{"formula": "InGaZnO4", "sg": "P2/m", "case": "Li on Zn's site next to Zn on Ga's site, Ga and Zn ordered in rows, charge -1, spin 1/2, about C1 symmetry", "xc": "PBEsol on HSE06 geometries", "total spin population on the Ga atoms [electrons]": 0.00, "total spin population on the In atoms [electrons]": 0.00, "total spin population on the Li atoms [electrons]": 0.00, "total spin population on the O atoms [electrons]": 0.97, "total spin population on the Zn atoms [electrons]": 0.04}
{"formula": "gallium(III) phosphide", "case": "(V_P–Zn_Ga) defect complex, q = +1, S = 1/2, approximately C_3v symmetry", "xc": "DFT-HSE06", "remark": "this charge is never the stable one", "total spin population on the Ga atoms [electrons]": 0.73, "total spin population on the P atoms [electrons]": 0.22, "total spin population on the Zn atoms [electrons]": 0.05}
{"formula": "rutile germania", "sg": "P4_2/mnm", "case": "(Ga_Ge–Ga_Ge) defect complex, q = 0, S = 1, approx. Cs point group", "xc": "DD-PBE0 on HSE06 geometries", "total spin population on the Ga atoms [electrons]": -0.02, "total spin population on the Ge atoms [electrons]": -0.03, "total spin population on the O atoms [electrons]": 2.05}
{"formula": "indium(III) phosphide", "case": "Ga_P, q = 0, S = 1, approx. C3v", "xc": "DFT-HSE06", "remark": "the ground state is unsure", "total spin population on the Ga atoms [electrons]": 0.63, "total spin population on the In atoms [electrons]": 0.65, "total spin population on the P atoms [electrons]": 0.72}
{"formula": "gallium(III) nitride", "case": "(S_N–Mn_Ga) defect complex, spin-5/2 center with charge 0, near-Cs symmetry", "xc": "DFT-HSE06", "total spin population on the Ga atoms [electrons]": 0.12, "total spin population on the Mn atoms [electrons]": 4.51, "total spin population on the N atoms [electrons]": 0.29, "total spin population on the S atoms [electrons]": 0.07}